Relaxed structures from a DFT study of an N dangling bond (backed by two Si and one Ga) near the interface of Si3N4 on the polar faces of GaN

They can include metastable forms and reference structures, such as a clean host or a free molecule. Learned potentials proposed many of the starting structures, and made any amorphous part.

A periodic cell (Ga150H41N292Si100, charge +1), relaxed in HSE06:
583
Lattice="11.0371 11.4701 0 -11.9201 11.4701 0 -0.2932 -0.2245 23.9293" pbc="T T T"
H -4.225 10.297 0.026
H 7.253 10.31 0.024
N -1.762 12.696 0.446
N 0.028 6.629 0.54
N 9.721 12.699 0.451
N -0.412 18.099 0.534
N -2.297 4.404 0.685
N -2.739 15.872 0.68
N 0.761 3.564 0.841
N 2.167 8.857 0.838
N -0.941 9.635 0.792
N -7.174 11.087 0.777
N 4.305 11.087 0.777
N -4.926 13.434 0.821
N 6.553 13.437 0.818
N -8.079 14.18 0.84
N 3.397 14.184 0.834
N 0.319 15.035 0.831
N -5.79 16.448 0.758
N 5.688 16.452 0.758
N 1.727 20.331 0.847
N -1.377 21.109 0.796
N 3.055 5.774 0.886
N -3.174 7.359 0.932
N -6.212 8.081 0.908
N 5.266 8.079 0.898
N -10.231 11.903 0.872
N 1.245 11.901 0.861
N 2.615 17.25 0.885
N -3.613 18.829 0.926
N -4.061 10.401 1.015
N 7.42 10.405 1.012
Ga -2.247 10.971 1.325
Ga 9.233 10.972 1.325
Ga -3.18 13.968 1.253
Ga 8.297 13.971 1.257
Ga -1.784 19.311 1.349
Ga 0.405 1.681 1.37
Ga -0.529 4.876 1.417
Ga 4.753 6.263 1.414
Ga 1.78 7.03 1.367
Ga -1.345 7.841 1.355
Ga 0.841 10.182 1.395
Ga 6.088 11.742 1.45
Ga -0.038 13.15 1.359
Ga -6.228 14.642 1.414
Ga 5.248 14.645 1.408
Ga -0.969 16.345 1.409
Ga 4.313 17.733 1.42
Ga 1.339 18.502 1.367
Ga 0.402 21.654 1.408
Ga 2.584 4.081 1.47
Ga -3.635 5.563 1.456
Ga -7.559 9.339 1.505
Ga 3.917 9.338 1.494
Ga -5.389 11.739 1.455
Ga -8.541 12.37 1.464
Ga 2.935 12.372 1.453
Ga 2.141 15.554 1.462
Ga -4.073 17.033 1.451
Ga -4.479 8.615 1.572
Ga 7 8.616 1.56
N 0.359 1.745 3.35
N -2.678 2.51 3.275
N -0.51 4.837 3.339
N -1.372 7.85 3.317
N -2.258 10.941 3.304
N 9.223 10.943 3.304
N -0.086 13.217 3.336
N -3.12 13.979 3.273
N -0.95 16.31 3.332
N -1.81 19.323 3.312
N 2.573 4.002 3.415
N -3.602 5.555 3.38
N 4.817 6.322 3.385
N 1.692 7.093 3.354
N -7.564 9.372 3.426
N 3.911 9.369 3.413
N 0.815 10.126 3.367
N -5.385 11.669 3.411
N 6.094 11.67 3.403
N -8.438 12.42 3.417
N 3.037 12.423 3.404
N -6.265 14.735 3.376
N 5.214 14.738 3.369
N 2.131 15.477 3.406
N -4.043 17.025 3.373
N 4.378 17.795 3.393
N 1.254 18.569 3.357
N 0.379 21.599 3.382
N -4.474 8.618 3.476
N 7.005 8.618 3.464
Ga 0.804 3.516 4.001
Ga -2.267 4.274 3.983
Ga 3.026 5.811 3.978
Ga -0.051 6.606 4.018
Ga -3.125 7.339 4.023
Ga 2.123 8.866 4.022
Ga -0.947 9.65 3.981
Ga -4.02 10.432 4.016
Ga 7.458 10.433 4.007
Ga -10.231 11.928 3.998
Ga 1.243 11.926 3.982
Ga -1.825 12.711 3.992
Ga 9.652 12.713 3.996
Ga -4.903 13.47 3.958
Ga 6.572 13.472 3.955
Ga -8.016 14.206 4.038
Ga 3.462 14.209 4.026
Ga 0.364 14.985 3.992
Ga -2.705 15.745 3.975
Ga -5.814 16.507 4.016
Ga 5.663 16.505 4.023
Ga 2.586 17.281 3.979
Ga -0.489 18.078 4.013
Ga -3.565 18.811 4.011
Ga 1.688 20.337 4.034
Ga -1.387 21.122 3.98
Ga -6.246 8.089 4.072
Ga 5.231 8.089 4.055
Ga -7.129 11.162 4.071
Ga 4.346 11.163 4.055
N -2.261 4.284 5.937
N 3.025 5.812 5.948
N -0.948 9.653 5.94
N -4.907 13.465 5.937
N 6.57 13.466 5.929
N 0.373 14.989 5.948
N -2.698 15.757 5.928
N 2.587 17.284 5.949
N -1.385 21.127 5.942
N -1.38 1.232 5.962
N 0.812 3.519 5.96
N -5.359 5.042 5.966
N -0.064 6.59 5.966
N -3.133 7.353 5.967
N -6.248 8.108 6.012
N 5.231 8.105 5.99
N -9.333 8.887 5.989
N 2.133 8.882 5.97
N -4.022 10.423 5.971
N 7.46 10.423 5.959
N -7.125 11.169 6.022
N 4.347 11.167 5.998
N -10.218 11.937 5.983
N 1.251 11.933 5.956
N -1.822 12.698 5.957
N -8.014 14.214 5.996
N 3.465 14.221 5.977
N -5.801 16.514 5.959
N -0.499 18.066 5.961
N -3.571 18.826 5.953
Ga 0.383 1.741 6.621
Ga -2.714 2.502 6.585
Ga 2.58 4.034 6.597
Ga -0.498 4.798 6.592
Ga -3.591 5.562 6.568
Ga -6.69 6.307 6.604
Ga 4.787 6.312 6.594
Ga 1.714 7.094 6.591
Ga -1.372 7.886 6.606
Ga -4.468 8.635 6.592
Ga 7.008 8.634 6.571
Ga -7.572 9.385 6.639
Ga 3.897 9.38 6.608
Ga -10.664 10.156 6.622
Ga 0.812 10.159 6.619
Ga -2.258 10.917 6.615
Ga 9.22 10.919 6.61
Ga -5.348 11.689 6.61
Ga 6.122 11.688 6.595
Ga -8.459 12.438 6.646
Ga 3.008 12.443 6.617
Ga -0.054 13.209 6.616
Ga -3.145 13.974 6.577
Ga -6.238 14.728 6.584
Ga 5.236 14.721 6.59
Ga 2.141 15.501 6.594
Ga -0.93 16.27 6.579
Ga -4.03 17.036 6.553
Ga 1.279 18.563 6.596
Ga -1.812 19.356 6.598
N -2.715 2.508 8.54
N -0.482 4.799 8.546
N -3.594 5.578 8.508
N 4.79 6.306 8.544
N 1.719 7.099 8.535
N -4.475 8.646 8.542
N 7.001 8.642 8.516
N 3.893 9.37 8.548
N -3.145 13.985 8.53
N -6.245 14.731 8.541
N 5.23 14.718 8.543
N -0.912 16.28 8.53
N -4.035 17.055 8.49
N 1.289 18.577 8.541
N -1.803 19.387 8.549
N 0.396 1.738 8.601
N 2.583 4.029 8.563
N -6.684 6.302 8.555
N -1.365 7.914 8.557
N -7.566 9.387 8.599
N -10.655 10.155 8.601
N 0.819 10.158 8.591
N -2.262 10.914 8.575
N 9.221 10.92 8.574
N -5.353 11.687 8.585
N 6.111 11.676 8.558
N -8.445 12.434 8.638
N 3.009 12.448 8.573
N -0.043 13.208 8.587
N 2.143 15.502 8.554
Ga -2.271 4.311 9.129
Ga -0.051 6.612 9.14
Ga -3.137 7.366 9.129
Ga 5.237 8.103 9.133
Ga -2.699 15.797 9.101
Ga -5.783 16.516 9.146
Ga -0.486 18.086 9.134
Ga -3.58 18.843 9.113
Ga -1.393 1.238 9.193
Ga 0.835 3.527 9.236
Ga -5.344 5.025 9.159
Ga 3.017 5.819 9.192
Ga -6.231 8.086 9.158
Ga -9.334 8.871 9.232
Ga 2.136 8.873 9.22
Ga -4.021 10.415 9.22
Ga 7.446 10.41 9.184
Ga -7.101 11.15 9.229
Ga 4.322 11.154 9.169
Ga -1.82 12.7 9.187
Ga -4.908 13.484 9.171
Ga 6.553 13.459 9.186
Ga 3.46 14.231 9.211
Ga -8.006 14.251 9.2
Ga 0.398 14.995 9.23
Ga 2.578 17.278 9.2
Ga -0.927 9.691 9.296
Ga -10.221 11.917 9.263
Ga 1.272 11.921 9.278
Ga -1.373 21.157 9.284
N -3.132 7.393 11.047
N -2.702 15.855 11.018
N -3.569 18.872 11.029
N -1.408 1.254 11.136
N -2.275 4.349 11.056
N -5.329 4.989 11.111
N 3.01 5.814 11.141
N -0.054 6.639 11.061
N -6.225 8.051 11.099
N 5.249 8.073 11.072
N 4.284 11.106 11.105
N -1.844 12.709 11.114
N -4.902 13.512 11.135
N -5.775 16.492 11.1
N 2.568 17.282 11.148
N -0.489 18.128 11.055
N 0.835 3.535 11.237
N 2.151 8.843 11.179
N -9.31 8.856 11.195
N -4.055 10.425 11.199
N 7.436 10.409 11.154
N 6.555 13.44 11.155
N -8.004 14.247 11.187
N 3.458 14.238 11.168
N 0.39 15.011 11.225
N -0.916 9.746 11.319
N -7.092 11.125 11.279
N -10.19 11.9 11.276
N 1.285 11.903 11.261
N -1.356 21.228 11.325
Ga -3.095 14.074 11.631
Ga -0.946 16.357 11.644
Ga -2.707 2.574 11.697
Ga -0.517 4.878 11.653
Ga -3.602 5.633 11.719
Ga -6.675 6.244 11.709
Ga 4.8 6.287 11.69
Ga -1.378 7.908 11.738
Ga -4.472 8.603 11.714
Ga 7.003 8.604 11.701
Ga 3.932 9.302 11.748
Ga 6.037 11.636 11.713
Ga -8.421 12.452 11.669
Ga -4.034 17.117 11.699
Ga -1.825 19.378 11.733
Ga 0.346 1.73 11.847
Ga 1.676 7.067 11.816
Ga -7.531 9.267 11.786
Ga -5.314 11.765 11.794
Ga -0.086 13.189 11.83
Ga -6.227 14.745 11.786
Ga 5.227 14.693 11.777
Ga 1.241 18.53 11.816
Ga 2.596 4.08 11.913
Ga -2.324 11.002 11.947
Ga 9.127 11.012 11.866
Ga 3.054 12.444 11.852
Ga 2.16 15.527 11.918
Ga -10.55 10.098 12.023
Ga 0.929 10.111 12.014
H 0.231 1.506 13.387
H 3.339 12.596 13.444
H -0.238 12.991 13.372
N 5.654 11.463 13.542
H -8.104 12.651 13.544
N -2.918 14.437 13.474
N -2.538 2.952 13.551
N -0.674 5.186 13.59
N -3.391 5.779 13.636
N -6.47 6.08 13.606
N 4.99 6.15 13.59
N -1.473 7.8 13.632
N -4.499 8.29 13.612
N 6.986 8.291 13.591
N -1.122 16.675 13.578
N -3.837 17.247 13.613
N -1.928 19.289 13.629
N 1.41 7.119 13.741
N 4.055 8.706 13.747
N 0.948 18.605 13.736
N 2.958 4.264 13.792
N -7.416 8.671 13.77
N -2.96 11.471 13.761
N -5.602 12.085 13.808
N 2.484 15.739 13.799
N 8.571 11.469 13.934
N 5.117 14.591 13.868
N -6.42 14.674 13.859
H -0.011 4.518 14.003
N -9.902 9.819 13.97
N 1.559 9.804 13.966
H -0.466 16.002 14.004
Si -2.322 4.572 14.08
H 4.245 9.645 14.126
H 6.082 14.842 14.105
Si -2.765 16.042 14.056
Si -3.524 18.885 14.146
Si -3.065 7.418 14.156
Si -5.98 7.576 14.205
Si 5.49 7.647 14.191
H -7.247 9.565 14.242
H -5.444 14.769 14.151
Si -0.21 6.825 14.267
Si -7.367 16.177 14.333
Si -0.671 18.3 14.262
H -0.01 14.103 14.444
Si 4.087 16.095 14.361
H 0.465 2.619 14.467
Si 2.382 8.337 14.484
H 9.303 10.968 14.481
Si -2.989 13.079 14.472
Si 1.928 19.792 14.492
Si -4.394 11.083 14.639
Si 6.944 11.174 14.618
Si 5.126 12.786 14.568
Si -6.984 12.973 14.575
Si 8.373 13.186 14.709
N -4.718 12.787 14.996
N 0.078 14.842 15.144
N 0.58 3.359 15.162
Si 2.195 3.884 15.248
Si -10.598 10.579 15.264
Si 0.871 10.573 15.261
N 6.795 12.838 15.274
Si 1.703 15.351 15.265
N -10.435 12.261 15.523
N 1.036 12.256 15.493
N -2.254 4.32 15.743
N -0.813 10.58 15.701
N -8.428 14.057 15.74
N -2.748 15.779 15.718
N -1.259 22.082 15.689
N -1.888 13.259 15.827
N 2.897 14.183 15.836
N -1.391 1.825 15.901
N -5.791 7.612 15.914
N 5.69 7.636 15.901
N -3.006 7.844 15.863
N -4.939 10.134 15.897
N 6.579 10.165 15.923
N -7.377 11.815 15.934
N 4.192 11.912 15.894
N -3.459 19.319 15.854
N -0.381 6.768 16.016
N -0.846 18.238 16.009
Si -1.358 14.884 16.142
N -7.248 16.264 16.068
N 4.234 16.275 16.089
Si -0.855 3.441 16.169
N -8.685 8.023 16.173
N 2.8 8.017 16.174
Si -0.613 12.217 16.237
Si -0.142 0.772 16.287
Si 2.537 12.621 16.27
H -2.88 16.573 16.327
H -2.404 5.104 16.363
N 1.952 5.205 16.395
Si -4.446 8.546 16.444
Si 7.032 8.581 16.438
Si -8.969 12.565 16.36
N 1.481 16.695 16.398
Si -1.66 7.576 16.903
Si -7.113 7.884 16.908
Si 4.373 7.911 16.9
N -10.182 10.028 16.903
N 1.308 10.032 16.91
Si -6.244 10.816 16.914
Si 5.258 10.855 16.913
Si -2.124 19.036 16.895
H -5.523 13.445 17.032
Si -7.363 14.778 16.966
Si 4.063 14.778 16.975
H 5.949 13.499 17.058
Si 0.021 17.182 17.145
Si 3.443 5.371 17.197
Si 0.491 5.723 17.154
Si 2.973 16.829 17.204
Si -0.349 10.186 17.312
Si -0.803 21.644 17.311
N -7.235 9.525 17.543
N 4.248 9.555 17.526
N -0.404 4.187 17.614
Si -8.975 9.133 17.606
Si 2.515 9.151 17.604
N -0.892 15.642 17.586
N -6.23 13.771 17.686
N 5.222 13.798 17.711
H -4.664 6.037 17.836
H -5.119 17.51 17.838
N 2.129 12.798 17.921
N -9.435 12.853 17.949
N -1.616 20.361 17.942
N -0.155 0.293 18.008
N -1.154 8.892 17.953
N -0.616 11.781 17.987
N 3.491 3.944 18.144
N -2.073 6.415 18.086
N 4.066 6.667 18.096
N -4.4 8.751 18.147
N -5.09 11.557 18.143
N -2.529 17.885 18.084
N 3.598 18.134 18.1
N 7.081 8.755 18.151
N 6.391 11.576 18.171
N 3.034 15.442 18.198
H 1.566 12.065 18.322
H -10.111 12.187 18.301
N 0.61 6.717 18.584
N 0.151 18.187 18.576
H 8.288 13.599 18.695
Si -3.546 5.977 18.793
Si -3.999 17.447 18.791
Si -4.116 10.339 18.872
Si 7.355 10.349 18.876
H -3.264 13.609 18.851
Si 2.218 14.166 18.937
Si -9.258 14.199 18.965
Si -1.873 15.336 19.033
N -1.83 2.192 19.121
Si -1.421 3.874 19.052
Si -6.026 12.716 19.147
Si 5.443 12.732 19.148
N -2.29 13.661 19.121
N -3.125 4.411 19.335
N -9.385 8.823 19.331
N 2.11 8.825 19.336
N -3.576 15.88 19.329
Si -0.909 6.498 19.375
Si -1.566 12.138 19.412
Si 9.911 12.137 19.434
Si -1.362 17.961 19.37
N -2.512 10.653 19.497
N 8.968 10.656 19.497
Si -1.372 9.28 19.643
Si -1.824 20.748 19.64
Si -4.983 8.104 19.716
Si 6.499 8.11 19.716
Si 4.278 6.263 19.826
Si 3.823 17.72 19.822
Si 1.606 7.245 19.933
N -6.948 11.38 19.94
Si 1.149 18.707 19.929
N 1.307 3.026 19.991
N 4.53 11.382 19.953
N 0.851 14.475 19.966
N -0.551 4.961 20.077
N -8.085 13.734 20.095
N 3.375 13.738 20.11
N -0.999 16.422 20.06
N -3.982 6.843 20.242
N -6.502 16.346 20.162
N 4.978 16.355 20.169
N -4.429 18.31 20.244
N 2.567 5.836 20.262
N -1.585 7.755 20.32
N -6.591 7.903 20.262
N 4.892 7.907 20.265
N -4.849 9.736 20.309
N 6.633 9.738 20.315
N -5.516 13.929 20.342
N 2.112 17.307 20.265
N -2.032 19.223 20.314
Si -4.373 4.03 20.434
N 5.952 13.935 20.355
Si -4.813 15.504 20.431
N -9.789 11.777 20.506
N 1.693 11.771 20.506
Si 1.119 4.651 20.625
N -0.029 9.873 20.589
Si -9.77 10.047 20.57
Si 1.717 10.045 20.577
Si 0.671 16.103 20.605
N -0.477 21.347 20.582
Si -6.703 9.716 20.797
Si 4.779 9.727 20.801
Si -8.153 12.176 20.796
Si 3.326 12.182 20.8
Si -7.018 14.806 20.757
Si 4.449 14.815 20.751
N -0.492 0.921 21.144
Si 1.127 1.585 21.068
H -0.385 10.688 21.103
N -0.937 12.382 21.138
Si 0.682 13.05 21.055
H -0.834 22.155 21.103
N 0.697 7.341 21.541
Si -2.791 7.354 21.468
H 0.154 8.203 21.488
Si -3.235 18.822 21.467
N 0.246 18.813 21.538
H -0.299 19.673 21.488
N -8.343 9.879 21.658
N 3.139 9.872 21.67
Si -4.222 10.075 21.91
Si 7.259 10.075 21.914
N -4.118 4.289 22.17
N -3.555 11.731 22.154
N 7.929 11.732 22.158
N -4.562 15.753 22.167
N 0.769 4.819 22.329
N -3.289 8.723 22.316
N 8.194 8.723 22.317
N 0.322 16.284 22.313
N -1.937 6.013 22.361
N -5.955 10.13 22.393
N 5.529 10.133 22.4
N -7.402 15.08 22.409
N 4.072 15.088 22.408
N -2.38 17.478 22.356
Si -1.676 1.245 22.516
N 1.673 2.288 22.548
N -1.359 3.02 22.529
H -4.354 12.269 22.504
H 7.124 12.275 22.487
N -7.848 12.395 22.468
N 3.629 12.395 22.473
Si -2.116 12.71 22.505
N 1.229 13.757 22.536
N -1.804 14.485 22.523
H -5.996 6.104 22.554
H 5.48 6.096 22.55
Si -0.173 6.224 22.647
Si -0.614 17.69 22.639
Si -2.513 4.384 22.838
Si -2.953 15.849 22.833
Si -6.137 16.174 22.938
Si 5.34 16.179 22.935
Si 0.375 3.341 23.05
Si -7.427 10.816 22.955
Si 4.053 10.817 22.956
Si 2.982 13.863 23.042
Si -0.067 14.808 23.039
Si -8.495 13.859 23.05
H 1.93 8.635 23.748
H -1.301 9.396 23.703
H -1.729 20.873 23.707
H -6.464 7.913 23.82
H 5.013 7.911 23.81
H -3.955 18.768 23.847
H 1.489 20.114 23.757
H -3.519 7.298 23.853
